Simulation summary

[rev-vdW-DF2] BH2 on F-precovered Mo(321) (10.8 F/nm²), simulation cell of 1.11 nm² in the surface plane: closest B(ads)–Mo(surf) contact = 2.27 Å, closest H(ads)–Mo(surf) contact = 1.85 Å, r_max(B–H), adsorbate-internal bonds = 1.35 Å